First-principles data

r2SCAN+rVV10 gives one H2 molecule on free-standing graphene with a 21.8° tilt boundary of pentagons and heptagons (at the transition state for permeation) a widening of the opening (mean in-plane move of the nearest atoms away from the guest) of 0.07 Å, a largest displacement of an atom of the sheet of 0.53 Å, a deformation energy of the sheet of 0.81 eV and a net spin moment of 0.00 μB.